Computed values

[HSE06 on r²SCAN+rVV10 geometries] 180° domain wall on the (100) plane of Pca2_1 Zr0.75Hf0.25O2, with the tetragonal pattern reversed and the polar layers in register, cations ordered with one Hf in each 12-atom cell (remark: not checked against measurements): calculated band gap (of a single domain, on the supercell's k-mesh) = 5.6 eV, calculated band gap (with the walls, on the supercell's k-mesh) = 5.4 eV, valence band edge relative to a single domain's = 0.14 eV, conduction band edge relative to a single domain's = -0.08 eV
[r²SCAN+rVV10] 5-atom Co nucleus on a Cu(100) substrate, lowest-energy isomer identified, without surface reaction (remark: this method missed its lab check; the reference is hcp Co, though this method puts fcc lower): energy per atom relative to the bulk metal = 1.02 eV
[RPBE//r²SCAN+rVV10] amorphous Si3N4 with 4.3 NH2 and 4.3 NH per nm², etch step (*N)3Si(NH2) + HF(g) → (*N)3SiF + NH3(g) (HF replacing NH2), at the Si that starts bonded to N at 1.73, N at 1.73, N at 1.79 and N at 1.79 Å, whose 1.73 Å bond breaks, 1.16 nm² cell (remark: r2SCAN+rVV10 missed its lab check on barriers; its edge-sharing tetrahedra may be unusually reactive; one patch of a glass that a learned potential made; one site of one small amorphous model; the surface is metastable, as it has a lower form): activation barrier (from the adsorbed state) = 1.11 eV, transition-state energy (relative to the separated reactants) = 0.47 eV, reverse barrier (from the adsorbed products) = 1.70 eV
[HISS] wurtzite aluminum nitride, Si_N, N↑ − N↓ equivalent to 0 μB at q = +5 and 1 μB at q = +4, higher-lying local minimum at q = +4 (remark: the same atoms are lower as another defect; it has rearranged away from the named sites; one charge is never the lowest (negative U); an unsure charge correction): mass-weighted displacement ΔQ between the charge states (+5/+4) = 7.23 amu^½ Å, largest displacement of an atom between the charge states (+5/+4) = 0.95 Å
[LAK + defect scattering theory] titanium disilicide (TiSi2) [Cmcm], C_Si, 4c Si position, closest atom Si at 2.51 Å (remark: not checked against measurements; another form has nearly the same energy): residual resistivity in the dilute limit (averaged over directions) = 18.8 μΩ cm per at.%
[rev-vdW-DF2] the reaction CH3C(CH)OH* → CH3C(C)OH* + H* on Rh(111) (remark: not checked against measurements): reaction energy (each species adsorbed separately) = -0.52 eV
[HISS] silicon dangling bond with two N neighbors and one O neighbor, near the interface between Si(001) and Si4O5N2, 4.1 Å into the amorphous Si4O5N2 from interface 1, total charge 0, reaction: Si-Cl + H2O → Si-OH + HCl (remark: one path at one site in one model; an end point may not be fully relaxed; the path dips below its start; not checked against measurements): energy of the initial state relative to the neutral passivated site alone and H2O in the gas = -0.04 eV
[PBE0-D3(BJ)//ωB97X-D3(BJ)] the gas-phase addition OsO4 + HCl → OsO3(OH)Cl (remark: not checked against measurements): activation enthalpy at 298 K (from separated reactants, singlet path) = 78.2 kJ/mol
[rev-vdW-DF2] SiH3SiH2 on F-precovered Mo(110) (7.1 F/nm²), simulation cell of 1.12 nm² in the surface plane (remark: the layer rearranges into a higher form than its reference, and a lower one may exist; an adsorbate has partly split): net Bader charge on the adsorbate = -0.74 e, work function change on adsorption = -0.32 eV, highest harmonic wavenumber of the adsorbate = 2147 cm-1
[ωB97M-V//ωB97X-D3(BJ)] gas-phase dissociation BBr3(PMe3) → BBr2(PMe3) + Br (remark: not checked against measurements): bond dissociation energy at 0 K = 3.91 eV
[transition-state theory on rev-vdW-DF2//r²SCAN+rVV10] amorphous SiO2 with 4.1 OH per nm², reaction O-H* + MoO2Cl2 → O-MoO2Cl* + HCl at a full inhibitor layer of (3-aminopropyl)triethoxysilane (bound by APTES + H* → SiC7H18NO2* + C2H6O; 1.4 per nm²), less one molecule per cell,, 1.45 nm² cell, gas at 10 Pa (remark: not checked against measurements; one patch of a glass that a learned potential made; the slab has a lower form; with estimated vibrations): Arrhenius activation energy of the reaction from the adsorbed state (400 °C) = 1.17 eV, log10 of the rate constant of the reaction from the adsorbed state in s⁻¹ (400 °C) = 4.5, log10 of the reverse rate constant in s⁻¹ (400 °C) = 8.4, log10 of the reaction probability per collision (400 °C) = -7.0
[HSE06 ΔSCF on r²SCAN+rVV10 geometries] Si(100)-(2×1), with one F on each dimer atom, O atom (bonded to Mo, and to Si of the surface) of intact adsorbed MoO2Cl2, coverage 0.85 per nm² (remark: its lab check passed, but had no case like this; a bond of the surface opens; less sure, as electrons probably drifted into a level that the hole pulls down): core-level O 1s binding energy (from the vacuum level of the adsorbate-free surface, calibrated to one measured line) = 536.85 eV